Calculated properties

Crystal & Space group & Case & Method & Remark & Result \\
\hline
3C-SiC & F-43m, #216 & molybdenum in an interstitial position (Mo(i)), growth conditions chosen to minimise the dopant's formation energy, Mo chemical potential -0.3 eV referenced to the element & r2SCAN with HSE06 band edges & a lower state may be missing; an unsure finite-size correction; not checked against measurements & charge-state +4 formation energy (EF at the VB maximum) 6.23 eV; charge-state +3 formation energy (EF at the VB maximum) 6.38 eV \\
InGaZnO4 (amorphous, low density, 4.75 g/cm³) & - & O atom (neighbours In at 2.14 Å (which has 5 O), In at 2.16 Å (5 O), In at 2.18 Å (5 O), Zn at 2.29 Å (4 O)), defect-free quenched model 3 in its rearranged, lower-energy state, convolved with a 1 eV broadening function, energy axis calibrated on the observed ZnO peak & LAK with a full core hole on r2SCAN geometries & such values missed their lab check; a learned potential made the glass & X-ray absorption onset E_onset at the O K edge (0.25 Mb criterion) 531.53 eV; O K-edge absorption centroid position in the 528–548 eV window 537.87 eV; X-ray absorption peak energy Ep (O K edge, 1st of 3 peaks) 534.1 eV; hν at the 2nd of 3 O K-edge absorption maxima 538.6 eV; energy of the 3rd of 3 absorption maxima at the oxygen K edge 541.7 eV \\
zinc-blende InP & F-43m, #216 & oxygen in an interstitial position (O(i)), neutral charge state & DFT-PBEsol & - & d(O–P) to the closest P atom 1.59 Å; d(O–In) to the closest In atom 2.10 Å; O–In distance to the 2nd nearest In atom 2.91 Å; O–P distance to the 2nd nearest P atom 3.28 Å; distance between O and its 3rd closest P neighbor 3.32 Å \\
monoclinic As2Se3 & P21/c & Mg on As's site, on the 4e site with 3 Se neighbours at a mean 2.42 Å & DFT-HSE06 & a charge may not be stable; not checked against measurements & transition level (3+/+) above Ev 0.13 eV; transition level (3+/+) below Ec 1.93 eV \\
gaseous MoCp2H & - & name: bis(cyclopentadienyl)hydridomolybdenum & ωB97M-V//ωB97X-D3(BJ) & - & cation energy change on optimisation from the neutral molecule's geometry -0.18 eV; ΔE_relax (anion, neutral geometry → anion geometry) -0.03 eV \\
bare (110) face of molybdenum & - & reaction [C4H9S]* + Mo(cht)(CO)3 → [C4H9S]Mo(cht)(CO)2* + CO (Mo(cht)(CO)3 = tricarbonyl(cycloheptatriene)molybdenum) at a full inhibitor layer of butanethiol (bound by BuSH → C4H9S* + ½ H2; 5.9 per nm²), less one molecule per cell,, 1.54 nm² slab cell, gas phase at 10 Pa & transition-state theory on rev-vdW-DF2//r2SCAN+rVV10 & not checked against measurements; a structure isn't fully relaxed; from a constrained structure, not a true saddle; the final products' energy is unknown; with estimated vibrations & log₁₀ of the net reaction rate per surface site (s⁻¹) at 150 °C, side reactions ignored -55.2; log₁₀ of the net reaction rate per surface site (s⁻¹) at 250 °C, side reactions ignored -45.4; log₁₀ of the net reaction rate per surface site (s⁻¹) at 350 °C, side reactions ignored -38.7 \\
gaseous i-C3F7OCH3 & - & name: heptafluoroisopropyl methyl ether & binary-encounter-Bethe (BEB) theory on Hartree-Fock orbitals with an ωB97M-V threshold & - & maximum total EI cross section 13.9 Å² \\
cubic Nb & Im-3m, #229 & isolated 3.05 nm thick (110) slab, 13 monolayers & PBEsol on rescaled r2SCAN geometries & - & Fermi-level DOS per atom 1.40 states/(eV atom) \\
monoclinic HfO2(010) between Mo(110) electrodes & - & mean line of the regular O atoms 3 to 5.5 Å from the metal in the monoclinic HfO2(010) in a stack & PBEsol ΔSCF on r2SCAN geometries & one small model of the interface; the oxide's binding energies are probably too high & O 1s core-electron binding energy (CEBE) from the Fermi level, with one-line calibration to experiment 531.22 eV \\
amorphous InZnO_x (In/Zn = 1/2) & - & O atom (bonded to 2 In and 2 Zn; 2.58 Å from the defect) at interstitial H (charge -1; as H on metal; nearest metals Zn at 1.6 Å, In at 2.0 Å, Zn at 2.3 Å, Zn at 2.8 Å and In at 3.3 Å) & LAK on r2SCAN geometries & such values missed their lab check; a learned potential made the glass; usually not the lowest form at this charge & ¹⁷O quadrupolar coupling constant C_Q 2.27 MHz \\
hexagonal molybdenum nickel phosphide (MoNiP2) & P63/mmc, #194 & DFT-r2SCAN optimised crystal structure & r2SCAN with spin–orbit coupling & - & areal ballistic conductance for transport normal to the (0001) plane 0.349 ×10¹⁵ S/m²; areal ballistic conductance for transport normal to the (10-10) plane 0.353 ×10¹⁵ S/m²; areal ballistic conductance for transport normal to the (11-20) plane 0.346 ×10¹⁵ S/m²; areal ballistic conductance for transport normal to the (10-11) plane 0.357 ×10¹⁵ S/m² \\
Si–O bond cleavage in Si(OH)3-OTi(OH)3 (titanium silicate cluster model) by HF in aqueous solution & - & associative pathway, 3 additional explicit waters, etchant concentration 1 mol/L & ωB97M-V/SMD//B3LYP-D4 & this method missed its lab check; the change with temperature is unreliable; the metal has fewer neighbors than in many solids, so may react far more easily than its film; the metal may hold too few waters; forms with a further bridge, which can be much lower, were left out & maximum Gibbs energy rise from the reactants or any minimum to a later transition state at 80 °C 60.9 kJ mol⁻¹; base-10 logarithm of the per-bond Eyring rate in s⁻¹ at 80 °C and an etchant concentration of 1 mol L⁻¹ 3.9 \\
reaction Mo(N(CH3)2)2(NH)* → Mo(HN(CH3)2)(N(CH3)2)N* on Mo/N-terminated β-Mo2N(001) & - & - & r2SCAN+rVV10//rev-vdW-DF2 & the same calculation in rev-vdW-DF2 missed its lab check & forward barrier Ea,fwd, referenced to the adsorbed reactant 1.68 eV \\
amorphous SiO2 with 4.1 OH per nm² & - & reaction O-H* + SiH2I2 → O-SiHI2* + H2 (first ligand exchange), 1.45 nm² cell & transition-state theory on rev-vdW-DF2//r2SCAN+rVV10 & r2SCAN+rVV10 missed its lab check on barriers; a lower path may exist; one patch of a glass that a learned potential made & log10 of the reaction rate per free site (s⁻¹) from the gas phase at 1 Torr and 100 °C -7.6; log10 of the reaction rate per free site (s⁻¹) from the gas phase at 1 Torr and 200 °C -6.1; log10 of the reaction rate per free site (s⁻¹) from the gas phase at 1 Torr and 300 °C -5.1; log10 of the reaction rate per free site (s⁻¹) from the gas phase at 1 Torr and 400 °C -4.4; decadic logarithm of the unimolecular rate constant (s⁻¹) for reaction of the adsorbed complex at 100 °C -4.7; decadic logarithm of the unimolecular rate constant (s⁻¹) for reaction of the adsorbed complex at 200 °C -1.3 \\
isolated Ru adatom at the A-type step (square microfacet) of Pt(111) & - & - & r2SCAN+rVV10 & this method missed its lab check on barriers; the adatom is metastable, as it's lower once it enters or rearranges the surface; the slab's magnetism may be an artefact & Ea for hopping on the upper terrace 0.212 eV; activation energy for adatom hopping along the foot of the step 0.851 eV; energy barrier for an adatom at the upper step edge to hop down to the lower terrace 0.542 eV; ESB for a descending hop (descent transition state relative to terrace transition state) 0.202 eV; interlayer diffusion barrier by the exchange (push-out) mechanism, from the upper step edge 0.233 eV; excess energy of the exchange-descent transition state over the terrace-diffusion transition state -0.108 eV \\
Si dangling bond (backed by two O and one Si) with added OH near the interface of SiO2 on Si0.75Ge0.25(110) strained to Si & - & 1.4 Å into the a-SiO2 from interface 1 & HISS & one site in one model; the site was built around H, so may be tight; a lower structure may be missing; not checked against measurements & passivation reaction energy (negative if exothermic) exchanging atoms with O2 molecules and H2 molecules (Fermi level at mid-gap of Si0.75Ge0.25) -5.29 eV; passivation reaction energy (negative if exothermic) from H2O, releasing 1/2 H2 (Fermi level at mid-gap of Si0.75Ge0.25) -2.53 eV \\